We ran optB88-vdW on rev-vdW-DF2 geometries on an ordered monolayer of the thiol C2H6S (R-SH → RS* + H*, R = ethyl, H* on a surface anion) on bare (001) surface of the monoclinic polymorph of HfO2 (remark: not checked against measurements; a small difference, which magnifies errors) and found that its ΔE per added molecule (2.53 → 3.79 molecules/nm², ΔE < 0 favorable) is -1.2 eV.
When an inhibitor layer of trimethoxy(propyl)silane (bound by Si(nPr)(OMe)3 → SiC6H15O3* + ½ H2) on bare ruthenium(0001) (1.57 nm² of surface per supercell) is calculated with r2SCAN+rVV10 (remark: this method missed its lab check on layers' densities and losses), the differential adsorption reaction energy per molecule, 0 → 0.6 molecules/nm² (negative = exothermic) is -1.76 eV, the differential adsorption reaction energy per molecule, 0.6 → 1.3 molecules/nm² (negative = exothermic) is -1.41 eV, the differential adsorption reaction energy per molecule, 1.3 → 1.9 molecules/nm² (negative = exothermic) is -1.11 eV and the differential adsorption reaction energy per molecule, 1.9 → 2.5 molecules/nm² (negative = exothermic) is 0.70 eV.
When an inhibitor layer of (dimethylamino)trimethylsilane (bound by SiMe3(NMe2) → SiMe3(NMe2)*) on a-Al2O3 with 7.2 F/nm² (1.11 nm² of surface per supercell) is calculated with r2SCAN+rVV10 (remark: this method missed its lab check on layers' densities and losses; one more molecule would fit; one patch of a glass that a learned potential made; the slab has a lower form), the differential adsorption reaction energy per molecule, 0 → 0.9 molecules/nm² (negative = exothermic) is -1.90 eV and the differential adsorption reaction energy per molecule, 0.9 → 1.8 molecules/nm² (negative = exothermic) is -0.71 eV.
We ran optB88-vdW on rev-vdW-DF2 geometries on an ordered monolayer of the silanetriol C4H12O3Si (O-H* + R-Si(OH)3 → O-Si(OH)2R* + H2O, R = butyl) on α-quartz SiO2(0001) with 9.7 geminal silanols per nm² (remark: not checked against measurements; the silanes aren't cross-linked; a small difference, which magnifies errors; at one density or more, includes a rearrangement of the surface) and found that its ΔE per added molecule (3.25 → 4.87 molecules/nm², ΔE < 0 favorable) is -1.1 eV.
We ran r2SCAN+rVV10 on an inhibitor layer of 3-hexyne (bound by hexyne + H* → C6H11*) on dimerized Si(100)-(2×1) surface saturated with one H atom per dimer atom (1.18 nm² of surface per supercell) (remark: this method missed its lab check on layers' densities and losses; this layer may not form) and found that its differential adsorption reaction energy per molecule, 0 → 0.8 molecules/nm² (negative = exothermic) is -2.11 eV, its differential adsorption reaction energy per molecule, 0.8 → 1.7 molecules/nm² (negative = exothermic) is -2.22 eV, its differential adsorption reaction energy per molecule, 1.7 → 2.5 molecules/nm² (negative = exothermic) is -2.22 eV, its differential adsorption reaction energy per molecule, 2.5 → 3.4 molecules/nm² (negative = exothermic) is -1.89 eV and its differential adsorption reaction energy per molecule, 3.4 → 4.2 molecules/nm² (negative = exothermic) is -0.45 eV.
We ran r2SCAN+rVV10 on an inhibitor layer of ethanol (bound by EtOH + OH* → C2H5O* + H2O) on a-WO3 surface (4.1 OH nm⁻²) representing the native oxide of tungsten (1.46 nm² of surface per supercell) (remark: this method missed its lab check on layers' densities and losses; one patch of a glass that a learned potential made; this layer may not form) and found that its differential adsorption reaction energy per molecule, 0 → 0.7 molecules/nm² (negative = exothermic) is -0.39 eV, its differential adsorption reaction energy per molecule, 0.7 → 1.4 molecules/nm² (negative = exothermic) is -0.38 eV, its differential adsorption reaction energy per molecule, 1.4 → 2 molecules/nm² (negative = exothermic) is -0.20 eV and its differential adsorption reaction energy per molecule, 2 → 2.7 molecules/nm² (negative = exothermic) is -0.16 eV.
We ran HSE06-D3(BJ)//r2SCAN+rVV10 on an inhibitor layer of aniline (bound by aniline → C6H6N* + H*, opening a bond of the surface) on a-Si3N4 surface at coverages of 4.3 nm⁻² for F and 4.3 nm⁻² for NH (1.16 nm² of surface per supercell) (remark: r2SCAN+rVV10 missed its lab check on layers' densities and losses; one patch of a glass that a learned potential made; the slab has a lower form; this layer may not form) and found that its differential adsorption reaction energy per molecule, 0 → 0.9 molecules/nm² (negative = exothermic) is -1.66 eV, its differential adsorption reaction energy per molecule, 0.9 → 1.7 molecules/nm² (negative = exothermic) is -1.30 eV, its differential adsorption reaction energy per molecule, 1.7 → 2.6 molecules/nm² (negative = exothermic) is -1.16 eV, its differential adsorption reaction energy per molecule, 2.6 → 3.4 molecules/nm² (negative = exothermic) is -0.92 eV and its differential adsorption reaction energy per molecule, 3.4 → 4.3 molecules/nm² (negative = exothermic) is -0.49 eV.
We ran rev-vdW-DF2 on an ordered monolayer of the thiol C12H23F3S (R-SH → RS* + ½ H2, R = 12,12,12-trifluorododecyl) on (0001) face of bare cobalt (remark: not checked against measurements; a small difference, which magnifies errors) and found that its ΔE per added molecule (3.17 → 3.81 molecules/nm², ΔE < 0 favorable) is -1.9 eV and its ΔE per added molecule (3.81 → 4.76 molecules/nm², ΔE < 0 favorable) is -2.9 eV.
We ran optB88-vdW//r2SCAN+rVV10 on an inhibitor layer of butylphosphonic acid (bound by BuPO3H2 → PC4H10O3* + ½ H2) on bare Mo(110) (1.54 nm² cell) (remark: r2SCAN+rVV10 missed its lab check on layers' densities and losses) and found that its differential adsorption reaction energy per molecule, 0 → 0.7 molecules/nm² (negative = exothermic) is -2.94 eV, its differential adsorption reaction energy per molecule, 0.7 → 1.3 molecules/nm² (negative = exothermic) is -2.96 eV, its differential adsorption reaction energy per molecule, 1.3 → 2 molecules/nm² (negative = exothermic) is -3.02 eV, its differential adsorption reaction energy per molecule, 2 → 2.6 molecules/nm² (negative = exothermic) is -3.09 eV, its differential adsorption reaction energy per molecule, 2.6 → 3.3 molecules/nm² (negative = exothermic) is -3.14 eV and its differential adsorption reaction energy per molecule, 3.3 → 3.9 molecules/nm² (negative = exothermic) is -3.42 eV.
We ran optB88-vdW//r2SCAN+rVV10 on an inhibitor layer of acetic acid (bound by AcOH → C2H3O2* + ½ H2) on bare copper(111) (1.48 nm² of surface per supercell) (remark: r2SCAN+rVV10 missed its lab check on layers' densities and losses) and found that its differential adsorption reaction energy per molecule, 0 → 0.7 molecules/nm² (negative = exothermic) is -0.62 eV, its differential adsorption reaction energy per molecule, 0.7 → 1.3 molecules/nm² (negative = exothermic) is -0.73 eV, its differential adsorption reaction energy per molecule, 1.3 → 2 molecules/nm² (negative = exothermic) is -0.78 eV, its differential adsorption reaction energy per molecule, 2 → 2.7 molecules/nm² (negative = exothermic) is -0.68 eV, its differential adsorption reaction energy per molecule, 2.7 → 4 molecules/nm² (negative = exothermic) is -0.79 eV and its differential adsorption reaction energy per molecule, 4 → 4.7 molecules/nm² (negative = exothermic) is -0.70 eV.
We ran r2SCAN+rVV10 on rev-vdW-DF2 geometries on an ordered monolayer of the thiol C10H5F17S (R-SH → RS* + ½ H2, R = 1H,1H,2H,2H-perfluorodecyl) on (110) face of bare tungsten (remark: not checked against measurements; a small difference, which magnifies errors) and found that its ΔE per added molecule (2.36 → 2.83 molecules/nm², ΔE < 0 favorable) is -2.9 eV and its ΔE per added molecule (2.83 → 3.54 molecules/nm², ΔE < 0 favorable) is -3.6 eV.
We ran rev-vdW-DF2 on an ordered monolayer of the sulfonic acid C6H6O3S (R-SO3H → RSO3* + H*, R = phenyl, H* on a surface anion) on clean (111) facet of Cu2O (remark: not checked against measurements; a non-stoichiometric surface may be more stable; a small difference, which magnifies errors; at one density or more, not every molecule is bonded to the surface; at one density or more, protons moved, so the layer isn't quite the equation's product; at one density or more, includes a rearrangement of the surface) and found that its ΔE per added molecule (3.23 → 4.84 molecules/nm², ΔE < 0 favorable) is -0.7 eV.
We ran optB88-vdW on rev-vdW-DF2 geometries on an ordered monolayer of the thiol C12H10S (R-SH → RS* + ½ H2, R = biphenyl-4-yl) on clean (100) facet of TiN (remark: not checked against measurements; a small difference, which magnifies errors) and found that its ΔE per added molecule (3.20 → 3.74 molecules/nm², ΔE < 0 favorable) is -1.3 eV and its ΔE per added molecule (3.74 → 4.48 molecules/nm², ΔE < 0 favorable) is -1.1 eV.
We ran HSE06-D3(BJ)//r2SCAN+rVV10 on an inhibitor layer of butanethiol (bound by BuSH + OH* → C4H9S* + H2O) on (0001) facet of wurtzite-type ZnO bearing 5.6 bridging hydroxyl (OH) groups per square nanometer (1.44 nm² of surface per supercell) (remark: r2SCAN+rVV10 missed its lab check on layers' densities and losses) and found that its differential adsorption reaction energy per molecule, 4.2 → 4.9 molecules/nm² (negative = exothermic) is -1.19 eV and its differential adsorption reaction energy per molecule, 4.9 → 5.5 molecules/nm² (negative = exothermic) is -1.01 eV.
We ran r2SCAN+rVV10 on an inhibitor layer of aniline (bound by aniline → aniline*) on bare platinum(111) (1.67 nm² of surface per supercell) (remark: this method missed its lab check on layers' densities and losses) and found that its differential adsorption reaction energy per molecule, 0 → 0.6 molecules/nm² (negative = exothermic) is -2.89 eV, its differential adsorption reaction energy per molecule, 0.6 → 1.2 molecules/nm² (negative = exothermic) is -2.41 eV, its differential adsorption reaction energy per molecule, 1.2 → 1.8 molecules/nm² (negative = exothermic) is -1.92 eV and its differential adsorption reaction energy per molecule, 1.8 → 2.4 molecules/nm² (negative = exothermic) is 0.35 eV.
We ran rev-vdW-DF2//r2SCAN+rVV10 on an inhibitor layer of (dimethylamino)trimethylsilane (bound by SiMe3(NMe2) + H* → SiC3H9* + C2H7N) on dimerized Ge(100)-(2×1) surface saturated with one H atom per dimer atom (1.28 nm² of surface per supercell) (remark: r2SCAN+rVV10 missed its lab check on layers' densities and losses; the full layer is unfavourable at 200 °C and 100 Pa; this layer may not form) and found that its differential adsorption reaction energy per molecule, 2.3 → 3.1 molecules/nm² (negative = exothermic) is 0.39 eV and its differential adsorption reaction energy per molecule, 3.1 → 3.9 molecules/nm² (negative = exothermic) is 2.45 eV.